First-principles data

PBEsol gives MoP (space group P-6m2) an electronic DOS in a window of about ±0.2 eV centered on the Fermi energy of 0.386 states/eV per atom and a mean carrier speed at the Fermi energy of 6.274 10⁵ m/s. PBE predicts that cubic ZnCu (space group No. 221) (on the lattice of AuZn) has an electronic DOS in a window of about ±0.2 eV centered on the Fermi energy of 0.281 states/eV per atom and a mean carrier speed at the Fermi energy of 13.22 10⁵ m/s. revTPSS predicts that tetragonal LiCu4PBi2 (space group No. 123) has an electronic DOS in a window of about ±0.2 eV centered on the Fermi energy of 0.306 states/eV per atom. LDA gives tetragonal BiPd2SrP (space group No. 107) an electronic DOS in a window of about ±0.2 eV centered on the Fermi energy of 0.449 states/eV per atom. r2SCAN gives rhombohedral PtFe2CrTi4 (space group No. 160) (remark: doubtful) an electronic DOS in a window of about ±0.2 eV centered on the Fermi energy of 0.207 states/eV per atom. PBE gives orthorhombic Nb3Ta3Si4 (space group No. 38) an electronic DOS in a window of about ±0.2 eV centered on the Fermi energy of 0.670 states/eV per atom. r2SCAN predicts that tetragonal NbSnPb2O6 (space group No. 123) (at 10 GPa) has an electronic DOS in a window of about ±0.2 eV centered on the Fermi energy of 0.404 states/eV per atom. r2SCAN predicts that cubic Fe (iron) (space group No. 225) (remark: doubtful) has an electronic DOS in a window of about ±0.2 eV centered on the Fermi energy of 1.594 states/eV per atom and a mean carrier speed at the Fermi energy of 3.787 10⁵ m/s. PBEsol predicts that trigonal MnSiSb2 (space group No. 156) has an electronic DOS in a window of about ±0.2 eV centered on the Fermi energy of 0.470 states/eV per atom, a mean carrier speed at the Fermi energy of 4.226 10⁵ m/s, a near-EF spin polarization of -37.88 % and a highest spin magnetic moment among all atomic sites of 3.275 μ_B. PBEsol predicts that trigonal NiCo2Si6 (space group No. 164) has an electronic DOS in a window of about ±0.2 eV centered on the Fermi energy of 0.236 states/eV per atom. PW91 predicts that rutile niobium dioxide (space group No. 136) has an electronic DOS in a window of about ±0.2 eV centered on the Fermi energy of 0.523 states/eV per atom. LAK predicts that tetragonal Al2NiRu (space group No. 123) (+4.5% shear strain between [100] and [001]) has an electronic DOS in a window of about ±0.2 eV centered on the Fermi energy of 0.324 states/eV per atom, a mean carrier speed at the Fermi energy of 5.550 10⁵ m/s, an E_strain of 9.213 meV per atom and a τ_shear of 5.133 GPa.